Formula, Case, Theory, Remark, Result
amorphous In-Ga-Zn oxide (In:Ga:Zn = 3:1:1), "O atom (neighbours Ga at 1.97 Å (which has 5 O), In at 2.13 Å (6 O), In at 2.13 Å (6 O), In at 2.60 Å (5 O); 2.71 Å from the defect) at an O vacancy holding two H (charge 0; as two H on metals; the missing O was bonded to 4 In; nearest metals In at 2.1 Å, In at 2.2 Å, In at 2.4 Å, In at 2.6 Å and In at 3.8 Å)", DFT-r2SCAN, such values missed their lab check; a learned potential made the glass; the structure isn't a minimum in HSE06, ¹⁷O quadrupole coupling constant (C_Q) 2.88 MHz; quadrupolar asymmetry parameter ηQ 0.55
"InGaZnO₄ (amorphous, low density, 4.75 g/cm³)", "O atom (bonded to 1 In, 1 Ga and 2 Zn; 2.98 Å from the defect) at an O vacancy with one H 3.0 Å away (charge -1; as H on metal; the missing O was bonded to 2 In and 1 Zn; the metals nearest to the vacant site are In at 1.4 Å, In at 2.4 Å, Zn at 2.6 Å, Ga at 3.1 Å and In at 3.7 Å)", LAK on r2SCAN geometries, "such values missed their lab check; a learned potential made the glass; metals trap two of the electrons, and in HSE06 such forms are almost never as stable as charge +1", ¹⁷O quadrupole coupling constant (C_Q) 2.22 MHz
In-Ga-O in the amorphous phase (In:Ga at. ratio 1:5), "O atom (bonded to 3 Ga; 2.87 Å from the defect) at an O vacancy (charge 0; the missing O was bonded to 3 Ga; nearest metals Ga at 1.4 Å, Ga at 1.8 Å, Ga at 2.2 Å, Ga at 3.4 Å and Ga at 3.4 Å)", HSE06 on r2SCAN geometries, such values missed their lab check; a learned potential made the glass, ¹⁷O quadrupole coupling constant (C_Q) 6.13 MHz
In-Zn-O in the amorphous phase (In:Zn at. ratio 2:1), "O atom (neighbours In at 2.17 Å (which has 5 O), In at 2.18 Å (4 O), In at 2.26 Å (6 O), In at 2.30 Å (6 O); 3.77 Å from the defect) at an O vacancy (charge 0; the missing O was bonded to 2 In and 1 Zn; nearest metals In at 1.5 Å, In at 1.9 Å, Zn at 2.1 Å, Zn at 3.6 Å and In at 3.6 Å)", LAK on r2SCAN geometries, such values missed their lab check; a learned potential made the glass; includes a lasting rearrangement of the glass, ¹⁷O quadrupole coupling constant (C_Q) -1.39 MHz; quadrupolar asymmetry parameter ηQ 0.12
In-Zn-O in the amorphous phase (In:Zn at. ratio 1:5), "O atom (bonded to 4 Zn; 3.44 Å from the defect) at an O vacancy (charge +2; the missing O was bonded to 1 In and 3 Zn; nearest metals Zn at 2.0 Å, Zn at 2.2 Å, Zn at 2.5 Å, In at 2.6 Å and In at 3.3 Å)", DFT-r2SCAN, such values missed their lab check; a learned potential made the glass, ¹⁷O quadrupole coupling constant (C_Q) -1.42 MHz; quadrupolar asymmetry parameter ηQ 0.05
In-Zn-O in the amorphous phase (In:Zn at. ratio 1:2), "O atom (bonded to 1 In and 3 Zn; 3.32 Å from the defect) at interstitial H (charge +1; as a hydroxyl; nearest metals Zn at 2.3 Å, In at 2.5 Å, In at 2.6 Å, In at 2.8 Å and In at 2.9 Å)", HSE06 on r2SCAN geometries, such values missed their lab check; a learned potential made the glass, ¹⁷O quadrupole coupling constant (C_Q) -2.22 MHz
"amorphous multicomponent oxide with In, Ga and Zn cations in a mole ratio of 5:1:3", "O atom (bonded to 1 In, 1 Ga and 1 Zn; 2.81 Å from the defect) at an O vacancy holding one H (charge +1; as H on metal; the missing O was bonded to 2 In and 2 Zn; nearest metals Zn at 1.9 Å, Zn at 2.0 Å, In at 2.2 Å, In at 2.4 Å and Ga at 3.3 Å)", HSE06 on r2SCAN geometries, such values missed their lab check; a learned potential made the glass, ¹⁷O quadrupole coupling constant (C_Q) 4.77 MHz
In-Ga-O in the amorphous phase (In:Ga at. ratio 1:2), "O atom (bonded to 3 In and 1 Ga at 2.07 to 2.25 Å), defect-free, quenched sample 3", DFT-r2SCAN, such values missed their lab check; a learned potential made the glass, ¹⁷O quadrupole coupling constant (C_Q) 2.07 MHz; quadrupolar asymmetry parameter ηQ 0.78
amorphous In-Ga oxide (In:Ga = 1:1), "O atom (bonded to 1 In and 2 Ga; 2.12 Å from the defect) at an O vacancy holding one H (charge +1; as H on metal; the missing O was bonded to 3 Ga; nearest metals Ga at 1.7 Å, Ga at 2.0 Å, Ga at 2.3 Å, Ga at 3.3 Å and In at 3.5 Å)", LAK on r2SCAN geometries, such values missed their lab check; a learned potential made the glass, ¹⁷O quadrupole coupling constant (C_Q) 5.52 MHz
amorphous In-Ga-Zn oxide (In:Ga:Zn = 2:3:1), "O atom (bonded to 2 In, 1 Ga and 1 Zn; 3.01 Å from the defect) at an O vacancy (charge 0; the missing O was bonded to 2 In and 2 Ga; nearest metals Ga at 1.6 Å, In at 1.8 Å, In at 2.5 Å, Ga at 2.8 Å and Zn at 2.9 Å)", HSE06 on r2SCAN geometries, "such values missed their lab check; a learned potential made the glass; the sign means little, as η is near 1", ¹⁷O quadrupole coupling constant (C_Q) -2.40 MHz
"amorphous multicomponent oxide with In, Ga and Zn cations in a mole ratio of 2:1:3", "O atom (bonded to 1 In, 1 Ga and 1 Zn; to 2 In and 2 Zn without the defect; 2.69 Å from the defect) at an O vacancy (charge +2; the missing O was bonded to 1 Ga and 2 Zn; nearest metals Zn at 2.0 Å, Ga at 2.4 Å, Zn at 2.7 Å, Zn at 2.8 Å and Ga at 3.3 Å)", LAK on r2SCAN geometries, such values missed their lab check; a learned potential made the glass; includes a lasting rearrangement of the glass, ¹⁷O quadrupole coupling constant (C_Q) 4.17 MHz
amorphous In-Ga-Zn oxide (In:Ga:Zn = 10:1:1), "O atom (bonded to 3 In and 1 Ga at 1.90 to 2.29 Å), defect-free, quenched sample 5", HSE06 on r2SCAN geometries, such values missed their lab check; a learned potential made the glass, ¹⁷O quadrupole coupling constant (C_Q) -1.69 MHz
"amorphous multicomponent oxide with In, Ga and Zn cations in a mole ratio of 2:1:2", "O atom (bonded to 3 Zn; 3.73 Å from the defect) at interstitial H (charge -1; as a hydroxyl; nearest metals Zn at 2.6 Å, In at 2.6 Å, In at 2.9 Å, In at 2.9 Å and In at 3.0 Å)", HSE06 on r2SCAN geometries, "such values missed their lab check; a learned potential made the glass; it may ionize in a larger cell; metals trap two of the electrons, and in HSE06 such forms are almost never as stable as charge +1", ¹⁷O quadrupole coupling constant (C_Q) 3.44 MHz
Ga-Zn-O in the amorphous phase (Ga:Zn at. ratio 1:5), "O atom (bonded to 4 Zn; 3.32 Å from the defect) at an O vacancy (charge +2; the missing O was bonded to 5 Zn; nearest metals Zn at 2.3 Å, Zn at 2.3 Å, Zn at 2.4 Å, Zn at 2.6 Å and Zn at 2.7 Å)", HSE06 on r2SCAN geometries, such values missed their lab check; a learned potential made the glass; includes a lasting rearrangement of the glass, ¹⁷O quadrupole coupling constant (C_Q) 3.37 MHz
amorphous In-Ga-Zn oxide (In:Ga:Zn = 1:2:1), "O atom (bonded to 2 Ga; 1.75 Å from the defect) at interstitial H (charge -1; as a hydroxyl; nearest metals Zn at 2.3 Å, Ga at 2.6 Å, In at 2.7 Å, In at 2.7 Å and In at 2.8 Å)", HSE06 on r2SCAN geometries, "such values missed their lab check; a learned potential made the glass; metals trap two of the electrons, and in HSE06 such forms are almost never as stable as charge +1; includes a lasting rearrangement of the glass", ¹⁷O quadrupole coupling constant (C_Q) 5.80 MHz
Ga-Zn-O in the amorphous phase (Ga:Zn at. ratio 2:1), "O atom (bonded to 2 Ga and 1 Zn; 3.97 Å from the defect) at interstitial H (charge -1; as H on metal; nearest metals Ga at 1.5 Å, Ga at 2.6 Å, Ga at 2.8 Å, Ga at 3.1 Å and Zn at 3.1 Å)", HSE06 on r2SCAN geometries, such values missed their lab check; a learned potential made the glass; usually not the lowest form at this charge; includes a lasting rearrangement of the glass, ¹⁷O quadrupole coupling constant (C_Q) 5.81 MHz